First-principles data

In experiments on Mn2Pd3 (phase not stated), the ordered moment is 4.3 μB (for Mn, neutron diffraction).
Q: What does DFT-r2SCAN give for Mn₂Pd₃ (Cmmm)?
A: The largest atomic magnetic moment is 4.15 Bohr magnetons, the μ0M is 0.00 T, the modulus of the electron spin polarization P(EF) is 0.00 % and the magnetic energy difference ΔE = E_other − EFM (lowest-energy other order) is -137 meV per magnetic atom.

Task: estimate the r2SCAN+rVV10, against HSE06's band edges result for carbon at an interstitial site in InSiTe₃ (P3̄1m).
Answer: donor ionization energy 0.45 eV, acceptor ionization energy ΔEA from the valence band edge 0.65 eV and depth of the defect's deepest level from the nearer band edge 0.45 eV